Crystal & Symmetry & Theory & Vibrational contribution to the free energy at 50 K [meV per atom] & Vibrational contribution to the free energy at 100 K [meV per atom] & Vibrational contribution to the free energy at 200 K [meV per atom] & Vibrational contribution to the free energy at 298 K [meV per atom] & Vibrational contribution to the free energy at 600 K [meV per atom] & Vibrational contribution to the free energy at 1000 K [meV per atom] \\
\hline
holmium niobate (HoNbO4) & C2/c, monoclinic & r²SCAN & 68 & 66 & 57 & 40 & -47 & -217 \\
PSe & P21/c, monoclinic & r2SCAN+rVV10 & 39 & 34 & 14 & -15 & -146 & -378 \\
Ni3Sn-type Rh3Mo & - & r²SCAN & 33 & 31 & 16 & -11 & -134 & -356 \\
Au2MgF8 & P21/c, monoclinic & r²SCAN & 53 & 50 & 36 & 13 & -96 & -296 \\